According to PET-OMat-S+D3(BJ) (machine-learned potential), CSe2 in P42/mnm (under 1 GPa pressure) has a H − H(R-3c) of 13.59 meV per atom.